DFT results

Li₄In₃RhO₈ (R3̄m) / r²SCAN / average Bader volume of Li: 3.2 Å^3 / average Bader volume of In: 11.2 Å^3 / average Bader volume of Rh: 12.2 Å^3 / average Bader volume of O: 13.6 Å^3
LaYIn₄ (Imm2) / r²SCAN / average Bader volume of La: 25.3 Å^3 / average Bader volume of Y: 19.8 Å^3 / average Bader volume of In: 29.4 Å^3